First-principles data

bare molybdenum(110) versus amorphous SiO₂, OH coverage 4.1 nm⁻², initial uptake of MoO2Br2 after the inhibitor acetylacetone (enol) (100 Pa; a layer with a one-molecule gap in each cell wherever it stays), precursor at 10 Pa by transition-state theory on optB88-vdW//r2SCAN+rVV10 (no better than guessing on published processes) (remark: r2SCAN+rVV10 missed its lab check on sticking probabilities; first steps on ideal surfaces, not a film's selectivity; one patch of a glass that a learned potential made; the limits are for a further step that takes 1 s or no time; the slab has a lower form; this approach missed its lab check on selectivity; uptake on Mo(110) may be too high) → lower bound on log10(r_uptake on Mo(110) / r_uptake on SiO₂) at 250 °C 2.3, lower bound on log10(r_uptake on Mo(110) / r_uptake on SiO₂) at 400 °C 2.9, lower bound on log10(r_uptake on Mo(110) / r_uptake on SiO₂) at 550 °C 3.2, upper bound on log10 of the uptake-rate ratio, Mo(110) to SiO₂, at 250 °C 5.2, upper bound on log10 of the uptake-rate ratio, Mo(110) to SiO₂, at 400 °C 5.1, upper bound on log10 of the uptake-rate ratio, Mo(110) to SiO₂, at 550 °C 5.1